Simulation summary

## hexagonal Ca3Ta2O3Te4 [P6_3]
DFT-HSE06 results
heat of formation: -1.8 eV/atom

## cubic Rb2MgMnF6 [Fm-3m], magnetic ordering: ferromagnetic
WC results
heat of formation: -2.9 eV/atom

## tetragonal NiPt3 [P4/mmm]
RPA@PBEsol results
remark: not the ground state; doubtful: it includes the strain energy of another functional's geometry
heat of formation: -0.1 eV/atom

## monoclinic SnHf2SSe5 [Cm]
MS-PBEl results
remark: doubtful: it includes the strain energy of another functional's geometry
heat of formation: -1.0 eV/atom

## AuAgCu2In2 [P3m1]
OFR2 results
remark: doubtful: it includes the strain energy of another functional's geometry
heat of formation: 0.0 eV/atom

## tetragonal Zr3As [I-4]
DFT-PBEsol results
heat of formation: -0.8 eV/atom

## hexagonal NpAlGa [P6/mmm], ordered P6/mmm structure with 20% unlike-atom pairs
PET-OMat-S (machine-learned potential) results
heat of formation: -0.1 eV/atom

## orthorhombic KIn3I4 [Cmmm]
DFT (LDA) results
heat of formation: -0.9 eV/atom